First-principles data

LuNi2Ge2 [I4/mmm] | r2SCAN+rVV10 | incompressibility: 139 GPa
Sr4Nb3O10 [I4/mmm] | r²SCAN | incompressibility: 164 GPa
hexagonal Ca3Au2Cd3 [P-62m] | r²SCAN | incompressibility: 47 GPa
orthorhombic CaLaGe3 [Cmcm] | r²SCAN | incompressibility: 61 GPa
tetragonal Sm2O2Te [I4/mmm] | r2SCAN+rVV10 | incompressibility: 86 GPa
rhombohedral MgTiN2 [R-3m] | PBEsol | incompressibility: 213 GPa
orthorhombic NiPt3Ga [Cmcm] | r²SCAN | incompressibility: 228 GPa
CaGa [R-3m] | r²SCAN | incompressibility: 31 GPa
K4Fe4(PO4)5 [Cc] | r2SCAN+U | incompressibility: 57 GPa
ScZr2In [I4/mmm] | r2SCAN+rVV10 | incompressibility: 89 GPa
orthorhombic Si2Se [Cmcm] | PBEsol | incompressibility: 32 GPa
BiInO4 [P21/c] | r²SCAN | incompressibility: 152 GPa